Crystal  Case  Functional  Remark  Result
C substituting for Si close to the interface between Al2O3 and 4H-SiC(0001)  site bound to 4 C in 4H-SiC, 0.6 Å from interface 2, where its (000-1) carbon face meets Al2O3  HSE  one site in one model  net spin polarization N↑ − N↓ in charge state 0 0.00 Bohr magnetons; C–C bond length, the shortest bond of the C atom, in charge state 0 1.364 Å; atomic charge of C in the intrinsic atomic orbital basis, charge state 0 -0.31 e
N dangling bond (backed by two Si) near the interface of Si3N4 on GaN(1-100)  1.5 Å into the a-Si3N4 from interface 1  HSE  one site in one model  net spin polarization N↑ − N↓ in charge state +1 0.00 Bohr magnetons; N–N bond length, the shortest bond of the N atom, in charge state +1 1.525 Å; atomic charge of N in the intrinsic atomic orbital basis, charge state +1 -0.71 e
Si substituting for Al near the a-Al2O3/a-SiO2 interface  site in the amorphous Al2O3 film, 4.9 Å off interface 2, CN = 5 (O)  HSE  one site in one model  net spin polarization N↑ − N↓ in charge state +1 0.00 Bohr magnetons; shortest bond length of the Si atom, to O, charge state +1 1.607 Å; atomic charge of Si in the intrinsic atomic orbital basis, charge state +1 1.77 e
O vacancy with 2 H atoms added near the interface between SiO2 and the polar faces of GaN  depth 1.4 Å in a-SiO2 from interface 2 with the N face (000-1) of GaN  HSE  one site in one model  net spin polarization N↑ − N↓ in charge state 0 0.00 Bohr magnetons
oxygen vacancy with an added sulfur atom near the interface of monoclinic HfO2(001) deposited on amorphous SiO2  interface 1, 0.2 Å deep in the monoclinic HfO2  HSE  one site in one model; the defect moves or rebonds away from this site  net spin polarization N↑ − N↓ in charge state +2 0.00 Bohr magnetons; shortest bond length of the S atom, to O, charge state +2 1.750 Å; atomic charge of S in the intrinsic atomic orbital basis, charge state +2 0.05 e
interstitial Si near the interface of HfO2/SiO2 on Si(001)  1.7 Å into the amorphous SiO2 from interface 2, the first interface of SiO2 with HfO2, bonded to 2 O at charge +2, bonded to 3 O + 1 Si at charge 0  HSE  one site in one model; the defect moves or rebonds away from this site  net spin polarization N↑ − N↓ in charge state 0 0.00 Bohr magnetons; shortest bond length of the Si atom, to O, charge state 0 1.609 Å; atomic charge of Si in the intrinsic atomic orbital basis, charge state 0 1.28 e
extra hydrogen atom in an interstitial position near the boundary between HfO2/SiO2 and the (001) face of Si0.5Ge0.5 strained to match silicon  0.6 Å into the amorphous SiO2 from interface 1, the upper (001) face of Si0.5Ge0.5 against SiO2, bonded to 1 Ge + 1 Si at charge +1, bonded to 1 Si at charge -1  HSE  one site in one model; its depth differs with its charge  net spin polarization N↑ − N↓ in charge state +1 0.00 Bohr magnetons; shortest bond length of the H atom, to Si, charge state +1 1.591 Å; atomic charge of H in the intrinsic atomic orbital basis, charge state +1 -0.15 e
interstitial H near the interface of SiO2 on 4H-SiC(11-20)  1.8 Å into the amorphous SiO2 from interface 1, bonded to 1 O at charge +1, bonded to 1 O at charge -1  HSE  one site in one model; the H stays a proton, with its electrons on the stack's own atoms  net spin polarization N↑ − N↓ in charge state -1 0.00 Bohr magnetons; shortest bond length of the H atom, to O, charge state -1 0.977 Å; atomic charge of H in the intrinsic atomic orbital basis, charge state -1 0.39 e
In_As point defect near the HfO2/In-terminated InAs(001) heterointerface  5.0 Å into the InAs from interface 2, the lower cation-terminated (001) face of InAs against HfO2, at a site bonded to 4 In  HSE  one site in one model  net spin polarization N↑ − N↓ in charge state +3 1 Bohr magnetons; shortest bond length of the In atom, to As, charge state +3 2.775 Å; atomic charge of In in the intrinsic atomic orbital basis, charge state +3 0.15 e; largest local magnetic moment by Hirshfeld analysis, on In, charge state +3 0.21 Bohr magnetons
one P atom on free-standing pristine monolayer 1H-MoS2  where it lands  RPBE-D3(0) on r2SCAN+rVV10 geometries  -  net spin moment 1 Bohr magnetons
one H atom on free-standing graphene with a Stone-Wales defect  at the transition state for permeation  r2SCAN+rVV10  bonds of the sheet break open  net spin moment 1 Bohr magnetons
an O vacancy near the interface of orthorhombic HfO2(100) on amorphous Al2O3  0.1 Å into the orthorhombic HfO2 from interface 2, at a site bonded to 1 Al + 2 Hf  HSE  one site in one model  net spin polarization N↑ − N↓ in charge state +1 1 Bohr magnetons; minimum cross-vacancy Al-Hf distance, q = +1 3.24 Å; largest local magnetic moment by Hirshfeld analysis, on Hf, charge state +1 0.23 Bohr magnetons